First-principles data

monoclinic Ca2PbHgCl8 in P2/m | r²SCAN+rVV10 | electron occupation of the 6s subshell per lead atom 2.0 | band center ε_6s − E_VBM of occupied Pb states -5.73 eV | electron occupation of the 6p subshell per lead atom 1.2 | electron occupation of the 5d subshell per mercury atom 10 | band center ε_5d − E_VBM of occupied Hg states -5.34 eV | electron occupation of the 3p subshell per chlorine atom 5.7
triclinic CaRuO4 in P-1 | r2SCAN | K0 84 GPa
tetragonal ZrCo2B2 in I4/mmm | r2SCAN | imaginary part of the dielectric constant due to interband transitions at 0.5 eV 15 | imaginary part of the dielectric constant due to interband transitions at 0.75 eV 14 | imaginary part of the dielectric constant due to interband transitions at 1 eV 17 | imaginary part of the dielectric constant due to interband transitions at 1.25 eV 20 | imaginary part of the dielectric constant due to interband transitions at 1.5 eV 21 | imaginary part of the dielectric constant due to interband transitions at 2 eV 24
monoclinic ordered Hf0.5Ti0.5IrAs in Pm | r2SCAN | electron occupation of the 5d subshell per hafnium atom 3.0 | band center ε_5d − E_VBM of occupied Hf states -2.76 eV | electron occupation of the 3d subshell per titanium atom 2.8 | band center ε_3d − E_VBM of occupied Ti states -1.92 eV | electron occupation of the 5d subshell per iridium atom 8.0 | band center ε_5d − E_VBM of occupied Ir states -3.09 eV